| compound | symmetry | case | functional | remark | result |
|---|---|---|---|---|---|
| monoclinic HfO2 | P21/c | interstitial Fe, charge +3, 3 unpaired electrons | DFT-r2SCAN | - | iron–oxygen separation for the 5th to 6th closest neighbouring oxygen atoms 2.58 angstrom; Fe–O stretching force constant for the 5th to 6th nearest O atoms -1.1 eV/Å² |
| CF4 on a Si(100)-(2×1) slab whose dimer atoms each carry one F | - | undissociated, 0.85 molecules/nm² | r2SCAN+rVV10 | - | adsorbate net charge from Bader analysis -0.01 e; adsorption-induced vacuum level shift -0.08 eV |
| otherwise H-terminated 4H-SiC(0001) | - | reaction NH2* → NH* + H* (decomposition of an adsorbed fragment; the group's H moves to a surface Si atom that is two bonds from its site) at two neighbouring top atoms (Si-NH2 and bare Si), 0.98 nm² surface cell | transition-state theory on RPBE//r2SCAN+rVV10 | r2SCAN+rVV10 missed its lab check on barriers | lg(k/s⁻¹) at 1100 °C 7.0; lg(k/s⁻¹) at 1350 °C 7.9; lg(k/s⁻¹) at 1600 °C 8.6 |
| CCHC(C)CHCCHC adsorbed on Ru(10-11) | - | - | rev-vdW-DF2 | this method missed its lab check | formation energy relative to CH4(g) and H2(g) 6.81 eV |
| non-crystalline InGaZnO4 formed by cooling at 3 kelvin per picosecond | - | Zn atom (bonded to 4 O; 2.19 Å from the defect) at interstitial H (charge -1; as a hydroxyl; nearest metals Zn at 2.2 Å, In at 2.6 Å, Ga at 2.6 Å, In at 2.7 Å and In at 2.8 Å) | HSE06 on r2SCAN geometries | such values missed their lab check; a learned potential made the glass; metals trap two of the electrons, and in HSE06 such forms are almost never as stable as charge +1; includes a lasting rearrangement of the glass | ⁶⁷Zn quadrupolar coupling constant C_Q 20.2 MHz |
| monoclinic ZrO2 | P21/c | Al on Zr's site, charge +1, spin 1, about C1 symmetry, nucleus: O with 3 Zr at 2.15 to 2.23 Å, 2.6 Å from the atom with the most spin | r2SCAN on HSE06 geometries | a lower, rearranged state exists | ¹⁷O quadrupolar coupling constant CQ -11.1 MHz; spin density integrated over the atom's Voronoi cell 0.694 electrons |
| gaseous SbHBr2⁻ | - | doublet, anion of: dibromohydridoantimony | ωB97X-D3(BJ) | - | q_Hirshfeld(Sb) 0.06 e; q_Hirshfeld(H) -0.07 e; Hirshfeld partial charge on each bromine atom -0.49 e; Hirshfeld atomic spin population of antimony 0.86; Hirshfeld atomic spin population of hydrogen 0.02; Hirshfeld spin population on each Br atom 0.06 |
| Ir | Fm-3m | [100] tensile test at a constant confining pressure of 8 GPa, other stresses relaxed, stress and strain measured from the hydrostatically compressed state | DFT-r2SCAN | not checked against measurements; in r2SCAN an instability sets in before the peak | ideal tensile strength (first maximum of the true stress) 57.2 GPa; critical engineering strain εc at peak tensile stress 25 % |
| dissociative electron capture by gaseous ScCl3(C2H4) to give ScCl2(C2H4)⁻ and atomic chlorine | - | - | r2SCAN-D4//ωB97X-D3(BJ) | not checked against measurements | thermochemical onset at 0 K 2.60 eV |
| restructured, hydroxylated h-La2O3(0001) surface bearing OH, after uptake of 1.7 HF molecules per nm² | - | 1.20 nm² surface cell | r2SCAN+rVV10 | a rebuilt layer, which a real surface needn't reach | mean net atomic charge (Bader) before modification, surface O that gains 1 added H neighbors -1.34 e; mean net atomic charge (Bader) after modification, surface O with 1 added H neighbours -1.29 e; initial mean bond distance to back-bonded La neighbours, intact bonds, for surface O that takes up 1 added H 2.308 angstrom; mean O–La back-bond length after modification, intact back bonds of surface O bonded to 1 added H 2.527 angstrom |
| substitutional Sn at a top-layer Si site of the Si-terminated PtSi(011) surface | - | lattice constants ordered b < a < c | r2SCAN+rVV10 on rescaled rev-vdW-DF2 geometries | the same calculation in rev-vdW-DF2 missed its lab check on pure metals | impurity formation energy E_form for Sn in place of Si, relative to the elemental solids α-Sn and Si -0.62 eV; impurity segregation energy, E(this site) − E(same site type 5.1 Å deep) -1.56 eV |
| ZrHfO4 | Pc | titanium dopant on a hafnium site, polar orthorhombic phase, Hf and Zr in alternate (001) planes, charge -1, spin 1/2, about C1 symmetry, nucleus: O with 1 Ti at 2.03 Å and 2 Zr at 2.03 to 2.15 Å, 2.03 Å from the atom with the most spin | DFT-HSE06 | - | smallest-magnitude principal value of the ¹⁷O hyperfine tensor 1.98 MHz; ¹⁷O principal hyperfine coupling constant (middle by magnitude) 3.79 MHz; largest-magnitude principal value of the ¹⁷O hyperfine tensor 4.13 MHz; core spin-polarisation contribution to A_iso(¹⁷O) -1.38 MHz |
| the reaction Co(tmeda)Cl2* + SiI3* → Co(tmeda)Cl* + SiClI3* on Si-terminated CoSi2(111) | - | tmeda: tetramethylethylenediamine | RPBE//rev-vdW-DF2 | close to its periodic image, so may depend on the cell's size; the path may rise further; the barrier may be far too high, as the path may not begin at the reactant's lowest pose; only an estimate, as no saddle converged | ETS − EIS, with the reactants adsorbed separately as the initial state 2.15 eV |
| Cu | Fm-3m | (111) cleavage through a layer of interstitial F, fluorine sheet concentration 4.52/nm², equivalent to 1 in every 4 primitive planar cells, neutral supercell, split at an interlayer distance of 2.06 Å | r2SCAN+rVV10 on r2SCAN geometries | not checked against measurements | change in unrelaxed cleavage energy per F atom with respect to the pristine crystal -2.73 eV; rigid-block cohesive strength estimated at the separation of maximum traction in r2SCAN 10.2 GPa; relative shift of the maximum traction from the pure-crystal value, estimated at the opening of maximum traction in r2SCAN -57.7 % |
| LaTe2 | Pma2 | r2SCAN structure, axes b < a < c | DFT-PBEsol | without dispersion, so weakly bound layers or chains may lie too far apart | resistivity–mean free path product for transport along a, constant-λ approximation 75.4 ×10⁻¹⁶ Ω m²; b-axis ρ₀λ figure of merit in the constant-mean-free-path approximation 134 ×10⁻¹⁶ Ω m²; product of bulk resistivity and electron mean free path for current along c, with constant mean free path 708 ×10⁻¹⁶ Ω m²; ρ·λ (constant-MFP model, with ρ taken as 3/Tr σ) 135 ×10⁻¹⁶ Ω m² |
| isolated In⁰–Lu⁰ atom pair | - | lowest-energy electronic solution found, head-on encounter, energy as ECM | scalar-relativistic PBE0 | not checked against measurements | closest-approach distance at 1 eV 2.222 angstrom; closest-approach distance at 3 eV 2.075 angstrom; closest-approach distance at 10 eV 1.815 angstrom; closest-approach distance at 30 eV 1.530 angstrom; closest-approach distance at 100 eV 1.223 angstrom; closest-approach distance at 300 eV 0.966 angstrom |